r2SCAN + Boltzmann transport run on Ir3 Li1 (space group Imm2) (remark: this method missed its lab check) finished: electron-phonon resistivity at 373 K along [100] = 11.7 micro-ohm cm, ρb(373 K), phonon-limited = 29.5 micro-ohm cm, phonon-limited electrical resistivity along c at 373 K = 21.8 micro-ohm cm, orientationally averaged phonon-limited resistivity at 373 K = 18.1 micro-ohm cm
r2SCAN on HSE06 geometries run on monoclinic HfO2 (space group P21/c), Si on Hf's site next to Ti on Hf's site, charge -1, spin 1/2, about C1 symmetry, nucleus: Ti with 7 O at 2.01 to 2.33 Å and 1 Si at 2.83 Å, part of the defect and with the most spin finished: atomic spin population (Voronoi partitioning) = 0.884 electrons
HSE06 ΔSCF on r2SCAN+rVV10 geometries run on (101) surface of α-cristobalite SiO2 with OCH3 at a coverage of 4.9 nm⁻², surface O atom (bonded to Si, and to Al of the adsorbate; 1.3 Å below the adsorbate-free surface's top heavy atom) beside reacted AlMe2Cl (split into CH3AlCl (on O) and C2H6 (with CH3 from the slab, with no bond to the surface)), surface coverage 0.61 nm⁻² (remark: its lab check passed, but had no case like this; other products may be lower) finished: binding energy Eb of the oxygen 1s level with respect to the vacuum level of the surface without adsorbates (calibrated to one measured line) = 535.65 eV, O 1s relative binding energy (substrate line set to zero) = -1.15 eV
rev-vdW-DF2 run on gaseous Hf(C5Me5)2H2, from the crystal with space group P21212, 8 formula units per primitive cell, hypothetical packing copied from the Zr analogue finished: permanent electric dipole moment (μ) = 2.24 D, average hafnium–carbon bond length = 2.493 Å
G0W0@ωB97X-D3(BJ)//ωB97X-D3(BJ) run on gaseous MoEtCl4, name: tetrachloro(ethyl)molybdenum (remark: not checked against measurements) finished: vertical ionization energy from occupied level 13 (counted from the HOMO, degenerate levels as one) = 14.0 eV, vertical ionization energy from occupied level 14 (counted from the HOMO, degenerate levels as one) = 14.1 eV, vertical ionization energy from occupied level 15 (counted from the HOMO, degenerate levels as one) = 14.2 eV, vertical ionization energy from occupied level 16 (counted from the HOMO, degenerate levels as one) = 14.9 eV, vertical ionization energy from occupied level 17 (counted from the HOMO, degenerate levels as one) = 16.1 eV, vertical ionization energy from occupied level 18 (counted from the HOMO, degenerate levels as one) = 16.9 eV
HSE06-D3(BJ)//r2SCAN+rVV10 run on Si0.5Ge0.5(100)-(2×1), with one H on each dimer atom, etch step (*Si)SiH3 → *SiH + SiH2(g) (SiH2 leaving; once the site has reacted with 2 H2), at the Si that starts bonded to H at 1.48, H at 1.49, H at 1.49 and Si at 2.35 Å, whose 1.48 Å bond breaks, whose 2.35 Å bond breaks, 1.22 nm² cell (remark: its k-points omit Γ, so the gap may be too wide; one random arrangement of the alloy) finished: theoretical band gap of the thin slab before the reaction step, including surface states = 2.21 eV, highest occupied level of the slab relative to the vacuum level before reaction = -5.30 eV, slab conduction band minimum (CBM) including surface states, relative to vacuum, before reaction = -3.10 eV
LC-ωPBE + transition-state theory with a kT/h prefactor run on unsaturated bond on a Ga atom bonded to three N atoms, close to the interface of SiO2 on the polar faces of Al0.25Ga0.75N, 0.6 Å into the Al0.25Ga0.75N from interface 1, the metal face, (0001), of Al0.25Ga0.75N against SiO2, total charge 0, reaction: Ga• + H2O → Ga-OH + H (remark: one path at one site in one model; the released atom ends up bonded, not free; not checked against measurements) finished: log₁₀ of the forward reaction rate (s⁻¹) including zero-point energy at 125 °C = -9.0, log₁₀ of the forward reaction rate (s⁻¹) including zero-point energy at 400 °C = 0.2
r2SCAN+rVV10//rev-vdW-DF2 run on PH2* → PH* + H* step on the (101) face of Al/Cu-terminated θ-CuAl2 (remark: not checked against measurements) finished: reaction energy for separately adsorbed reactants and products = -0.28 eV
optB88-vdW//rev-vdW-DF2 run on the reaction NiCp(NO)* → Ni(Cp)* + NO* on Si-terminated NiSi2(111) precovered with 5.2 CH3 per nm², 1.15 nm² cell (remark: the same calculation in rev-vdW-DF2 missed its lab check on clean surfaces' barriers) finished: ETS − EIS, with the adsorbed reactant as initial state = 0.60 eV, transition-state energy referenced to the vapour-phase reactant = -0.62 eV
PBE0-D3(BJ)/SMD//B3LYP-D4 run on Si-N bond scission by aqueous H3PO4 in Si(NHSiH3)2(NH2)-NH2 (a model cluster for Si3N4), 3 additional explicit water molecules, 1 M etchant, associative mechanism (remark: this method missed its lab check; the change with temperature is unreliable; rough, as its top isn't a saddle; ωB97M-V's Si-N barriers are far below those from measured etch rates) finished: base-10 logarithm of the per-bond Eyring rate in s⁻¹ at 80 °C and an etchant concentration of 1 mol L⁻¹ = 9.1
HSE06-D3(BJ)//r2SCAN+rVV10 run on hydroxylated m-ZrO2(001) with 7.5 bridging OH per nm², etch step HF(g) → F (on 1 Zr) + H (on 1 O) (HF splitting its H-F bond, starting over Zr and O), 1.07 nm² supercell finished: theoretical band gap of the thin slab before the reaction step, including surface states = 5.52 eV, highest occupied level of the slab relative to the vacuum level before reaction = -7.86 eV, slab conduction band minimum (CBM) including surface states, relative to vacuum, before reaction = -2.35 eV, theoretical thin-slab band gap including surface states with the products adsorbed = 5.48 eV
LAK on r2SCAN geometries run on amorphous In-Ga-Zn oxide (In:Ga:Zn = 2:1:3), Zn atom (bonded to 4 O; 3.19 Å from the defect) at interstitial H (charge -1; as a hydroxyl; nearest metals Ga at 2.3 Å, In at 2.7 Å, Zn at 2.7 Å, In at 2.9 Å and In at 3.0 Å) (remark: such values missed their lab check; a learned potential made the glass; the structure isn't a minimum in HSE06; it may ionize in a larger cell; metals trap two of the electrons, and in HSE06 such forms are almost never as stable as charge +1) finished: QCC C_Q for Zn-67 = 22.9 MHz
DD-RSH-CAM run on luzonite Ga3AlAs4 (space group P-43m), Nb on Al's site, an ordered alloy finished: PL FWHM (300 K, electron capture, initial charge +1) = 0.19 eV
ωB97M-V//ωB97X-D3(BJ) run on gas-phase protolysis Pt(CH3)CpI2 + HI → PtCpI3 + CH4 (remark: this method missed its lab check on transition metals' reaction enthalpies) finished: molar reaction enthalpy ΔrH at T = 298 K = -77.6 kJ mol⁻¹, reaction Gibbs energy ΔrG at 100 °C and 1 bar = -76.7 kJ mol⁻¹, reaction Gibbs energy ΔrG at 200 °C and 1 bar = -75.7 kJ mol⁻¹, reaction Gibbs energy ΔrG at 300 °C and 1 bar = -74.4 kJ mol⁻¹, reaction Gibbs energy ΔrG at 400 °C and 1 bar = -72.9 kJ mol⁻¹
rev-vdW-DF2 run on the reaction Hf(N(CH3)2)4(g) + 2 SiH4(g) → HfSi2(s) + 4 CH3NCH2(g) + 6 H2(g) (remark: this method missed its lab check, putting depositions too far uphill) finished: electronic energy change of the reaction, ΔE = 4.57 eV, ΔG_rxn (200 °C, each gas at 1 bar) = -0.47 eV, ΔG_rxn (300 °C, each gas at 1 bar) = -1.35 eV, ΔG_rxn (400 °C, each gas at 1 bar) = -2.25 eV
PW6B95-D3(BJ)//ωB97X-D3(BJ) run on RhCl3 + CH4 → RhH(CH3)Cl3 (gas phase, oxidative addition) (remark: the same calculation in ωB97M-V missed its lab check on activation energies; a ground state's spin is unsure; a lower saddle may exist) finished: Δ‡H at 298 K (triplet PES, referenced to separated reactants) = 108.9 kJ mol⁻¹